Computed values

crystal  case  method  shortest bond from adsorbate C to surface Ru [Å]
C(ads) on Ru(0001) with an existing CO coverage of 3.9 nm⁻²  cell cross-section 1.02 nm^2  rev-vdW-DF2  1.90